With DFT (r2SCAN), we obtain for a free-standing [100] nanowire (d = 0.83 nm) of cubic Nb₃Al (space group Pm3̄n) (16 atoms per unit cell, composition Al₄Nb₁₂, T = 300 K, transport along the wire axis, projected onto atomic spheres) (remark: magnetic here, unlike the bulk, perhaps spuriously; another spin state competes; another spin state is nearly tied, and may conduct very differently; very sensitive to the Fermi level) a G_undercoordinated/G_total (ballistic) of 95.0 %.

Calculations on the reaction Sc(MeCp)3* → Sc(cyclo[C(CH2)CHCHCHCH])(MeCp)2* + H* on Sc/Si-terminated ScSi(010) (axes c < a < b) with harmonic transition-state theory on RPBE//rev-vdW-DF2 (remark: an adsorbate's ring lies on the surface, and has nearly left its metal) yield a log10 of the backward rate constant in site⁻¹ s⁻¹ at 300 °C and unit coverages of -0.3.

Calculations on the Ti–P complex (Ti_Hf–P_Si) in zircon-type HfSiO₄ (charge 0, spin 1/2, about C2v symmetry, nucleus: O with 1 Si at 1.63 Å, 1 Ti at 2.09 Å and 1 Hf at 2.21 Å, 2.09 Å from the atom with the most spin, mean of 2 alike) with DD-PBE0 on HSE06 geometries (remark: the sign means little, as η is near 1) yield a ¹⁷O CQ of -2.82 MHz.

Calculations on the reaction Al(CH3CH(CH2)CH3)Cl* → AlCl* + CH3CH(CH2)CH3* on Al-terminated D023-ZrAl3(110) with harmonic transition-state theory on r²SCAN+rVV10//rev-vdW-DF2 (remark: the same calculation in rev-vdW-DF2 missed its lab check on barriers) yield a 200 °C forward rate constant, log10(k/s⁻¹) of 6.5, a 300 °C forward rate constant, log10(k/s⁻¹) of 7.5, a 400 °C forward rate constant, log10(k/s⁻¹) of 8.2 and a log10 of the backward rate constant in site⁻¹ s⁻¹ at 300 °C and unit coverages of 10.4.

Calculations on an O atom (bonded to 4 In; 3.11 Å from the defect) at two interstitial H from a split H2 (charge 0; as one H on metal and a hydroxyl; the metals nearest to either H are In at 1.7 Å, In at 2.7 Å, In at 2.8 Å, In at 2.9 Å and In at 3.2 Å) in amorphous In₂O₃ with DFT (r2SCAN) (remark: not checked against measurements; a learned potential made the glass; includes a lasting rearrangement of the glass; with the core hole its sign may differ) yield an initial-state ΔBE(O 1s) vs. the O mean in the defect-free film of 0.24 eV and an initial-state ΔBE(O 1s) vs. the same atom without the defect of -0.06 eV.

Calculations on polar orthorhombic (Pca21) ZrO2 with La on 6.25% of the cation sites and compensating vacancies on 1.56% of the O sites ((001) film at 0% biaxial strain, one quasi-random Zr30La2O63 cell, uniform polarization reversal with oxygen crossing the cation planes, through Pbcm) with DFT (PBEsol) (remark: the same calculation in r2SCAN+rVV10 missed its lab check; real films switch at far lower fields) yield an intrinsic coercive field from max. dE/dP along the path, forward switching of 14.9 MV/cm and an intrinsic coercive field from the maximum slope of the switching path, backward of 14.5 MV/cm.

Calculations on a single N adatom on Rh(111) with r²SCAN+rVV10 (remark: not checked against measurements; the slab's magnetism may be an artefact) yield an adsorption energy referenced to the isolated gas-phase atom (negative if bound) of -5.338 eV.

Calculations on the S–S complex (S_Ge–S_Ge) in Ge (at the measured lattice, charge +2, D3d symmetry, local vibrational mode: the 2nd highest of 2, 2-fold degenerate) with DFT (PBEsol) yield a vibrational wavenumber in the harmonic approximation using a cell with 64 sites and a single k point of 296 cm-1.